W [Im-3m], ordered alloy with Pt on 1 of 16 W sites, neutral W15Pt cell of symmetry Pm-3m, in tension along [100], other stresses relaxed | r2SCAN meta-GGA | volume change at 15% tensile strain: 3.8 % | volume change at 16.2% tensile strain: 3.8 % | volume change at 17.5% tensile strain: 3.7 %
ScAl₃ [Pm3̄m, no. 221], L12, [100] uniaxial compression, all other stresses zero | r2SCAN meta-GGA | dilatation ΔV/V_0 at an applied compressive strain of 11%: -4.9 % | dilatation ΔV/V_0 at an applied compressive strain of 11.4%: -5.0 % | dilatation ΔV/V_0 at an applied compressive strain of 12%: -4.7 % | dilatation ΔV/V_0 at an applied compressive strain of 14%: -2.3 %